Computed values

* LaYBi (P4/nmm), neutral La vacancy, 24-atom cell, from the pure elements: DFT (r2SCAN) formation enthalpy 2.6 eV
* Sr2Zn2HgAl (P-6m2): MS2 calculated band gap 0.0 eV
* MoNiRu2, film, in (100) orientation,, t_film ≈ 8 Å, surface ∥ parent {11-20}_hex: HSEsol calculated band gap 0.0 eV
* SrLa5In6 (Immm): BLYP (remark: doubtful: it includes the strain energy of another functional's geometry) formation enthalpy -0.5 eV atom⁻¹